{"formula": "In₂Al₃P₃As₂", "sg": "#44", "xc": "DFT-PBEsol", "formation energy [eV atom⁻¹]": -0.4}
{"formula": "Hf2ZrV2Se10", "sg": "C2/m", "xc": "r2SCAN+D3(BJ)", "formation energy [eV atom⁻¹]": -1.2}
{"formula": "Rh₃Ga", "sg": "#59", "xc": "SOGGA", "remark": "doubtful: it includes the strain energy of another functional's geometry", "formation energy [eV atom⁻¹]": -0.3}
{"formula": "MoPtNi₂", "sg": "#139", "xc": "PET-OMat-S (machine-learned potential)", "formation energy [eV atom⁻¹]": -0.1}
{"formula": "SnAg₂InBi", "sg": "#156", "xc": "DFT-PBEsol", "formation energy [eV atom⁻¹]": 0.0}
{"formula": "Hf3Ti3CuTe2", "sg": "P-62m", "xc": "DFT-HSE06", "formation energy [eV atom⁻¹]": -0.4}
{"formula": "Ti₃NbRu₄", "sg": "#123", "xc": "PET-MAD-S 1.6 (machine-learned potential)", "formation energy [eV atom⁻¹]": -0.7}
{"formula": "Sr₂PbSnO", "sg": "#123", "xc": "DFT-r2SCAN", "formation energy [eV atom⁻¹]": -1.3}
{"formula": "RhPtGe", "sg": "#216", "xc": "MS-PBEl", "remark": "doubtful: it includes the strain energy of another functional's geometry", "formation energy [eV atom⁻¹]": -0.5}
{"formula": "Be₂H₃BO₅", "sg": "#1", "xc": "MACE-MPA-0+D3(BJ) (machine-learned potential)", "formation energy [eV atom⁻¹]": -2.2}
{"formula": "ZrNiSi", "sg": "I4/mmm", "xc": "DFT-PBEsol", "formation energy [eV atom⁻¹]": -0.9}
{"formula": "Y4Sc3", "sg": "I4/mmm", "xc": "PET-OMat-S (machine-learned potential)", "formation energy [eV atom⁻¹]": 0.1}
{"formula": "Ti₆FeCo₃Zn₂", "sg": "#107", "xc": "DFT-r2SCAN", "remark": "doubtful", "formation energy [eV atom⁻¹]": -0.3}
{"formula": "BaScAu", "sg": "P4/nmm", "xc": "rev-vdW-DF2", "remark": "doubtful: it includes the strain energy of another functional's geometry", "formation energy [eV atom⁻¹]": -0.6}
{"formula": "BaCaSnAsP", "sg": "#36", "xc": "DFT-r2SCAN", "formation energy [eV atom⁻¹]": -1.0}
{"formula": "La3Al2Sn2", "sg": "Immm", "xc": "DFT-PBEsol", "formation energy [eV atom⁻¹]": -0.7}
{"formula": "Hf₅Ti₂C₃N₄", "sg": "#160", "xc": "DFT-PBEsol", "formation energy [eV atom⁻¹]": -1.5}
{"formula": "Fe₂Ga₂S₅", "sg": "#164", "xc": "DFT-r2SCAN", "remark": "not the ground state; doubtful: it includes the strain energy of another functional's geometry", "formation energy [eV atom⁻¹]": -0.6}
{"formula": "Ag₅Cu₃", "sg": "#12", "xc": "SevenNet-l3i5 (machine-learned potential)", "formation energy [eV atom⁻¹]": 0.0}
{"formula": "SnAsSe₃", "sg": "#186", "xc": "MS-PBEl", "remark": "doubtful: it includes the strain energy of another functional's geometry", "formation energy [eV atom⁻¹]": -0.1}
{"formula": "Al2B5N5As2", "sg": "R3m", "xc": "mBEEF", "remark": "doubtful: it includes the strain energy of another functional's geometry", "formation energy [eV atom⁻¹]": -0.5}
{"formula": "Ti₃Te₂", "sg": "#139", "case": "two-dimensional crystal, 1 layer", "xc": "rVV10", "formation energy [eV atom⁻¹]": -0.4}
{"formula": "TaNb2Si5Ge", "sg": "P1", "xc": "DFT-PBEsol", "formation energy [eV atom⁻¹]": -0.6}
{"formula": "ZrRhAs", "sg": "#62", "xc": "PET-OMAD-S (machine-learned potential)", "formation energy [eV atom⁻¹]": -1.1}
{"formula": "CoRhAs₂P₂", "sg": "#7", "xc": "WC", "remark": "doubtful: it includes the strain energy of another functional's geometry", "formation energy [eV atom⁻¹]": -0.6}
{"formula": "Zn₅SeTe₄", "sg": "#119", "xc": "vdW-DF2", "remark": "doubtful: it includes the strain energy of another functional's geometry", "formation energy [eV atom⁻¹]": -0.5}
{"formula": "Mo₂SSe₃", "sg": "#31", "xc": "r2SCAN+rVV10", "formation energy [eV atom⁻¹]": -0.8}
{"formula": "Mg2CdZn2Te5", "sg": "I-4m2", "xc": "AM05", "remark": "doubtful: it includes the strain energy of another functional's geometry", "formation energy [eV atom⁻¹]": -0.5}
{"formula": "AuCoS₂", "sg": "#166", "xc": "DFT-PBEsol", "formation energy [eV atom⁻¹]": -0.4}
{"formula": "Cs₂Ga₂As₂O", "sg": "#12", "xc": "r2SCAN+D4", "formation energy [eV atom⁻¹]": -1.0}
{"formula": "Ti₃IrRh₂", "sg": "#123", "xc": "MS-PBEl", "remark": "doubtful: it includes the strain energy of another functional's geometry", "formation energy [eV atom⁻¹]": -0.8}
{"formula": "MgSnSi₂O₆", "sg": "#146", "case": "two-dimensional crystal, 1 layer", "xc": "rev-vdW-DF2", "formation energy [eV atom⁻¹]": -2.5}